Ge at the Σ3 (112)[1-10] symmetric tilt grain boundary in fcc Ir, substituting on the most compressed Ir site, one solute atom per 0.72 nm² | r2SCAN (remark: this method missed its lab check) | dopant or impurity segregation energy, bulk Ir substitutional site as zero (negative if trapped): 0.13 eV